{"formula": "Ni₂CoFe", "sg": "I4/mmm", "case": "-1.2% biaxial strain in the (001) plane", "xc": "optPBE-vdW", "net spin moment [Bohr magnetons per atom]": 1.38}
{"formula": "CaTlF₃", "sg": "Pm-3m", "xc": "HSE06", "onset energy of strong light absorption (abs. coeff. 10/μm) [eV]": 5.925, "spectral reflectance at 589 nm [%]": 5.671, "refractive index at 589 nm": 1.625, "extinction coefficient k at 589 nm": 0.000, "refractive index at 193 nm": 2.135, "extinction coefficient k at 193 nm": 0.316}
{"formula": "Zn₈Au₃", "sg": "C2/m", "xc": "PBEsol", "average volume per atom [Å3/atom]": 14.6}
{"formula": "AuNi₂", "sg": "P-3m1", "case": "on the lattice of Rh2Au", "xc": "r²SCAN", "remark": "doubtful", "net spin moment [Bohr magnetons per atom]": 0.50}
{"formula": "C₂H₆Cl₅TaTe", "sg": "Cmc2₁", "xc": "rVV10", "remark": "doubtful", "me* [m_0]": 4.52}
{"formula": "InGa5B2Sb8", "sg": "R3m", "xc": "PBEsol", "computed energy band gap [eV]": 0.00}
{"formula": "R-Nb2O5", "sg": "C2/m", "case": "-1.2% uniaxial strain along [001]", "experiment": "unstrained Nb2O5 (phase not stated): electron mass 3 m_e (density-of-states)", "xc": "HSE06", "me* [m_0]": 0.58}
{"formula": "TlNa₂Cl₅", "sg": "I4mm", "xc": "PBEsol", "median of the optical transition energies [eV]": 7.910}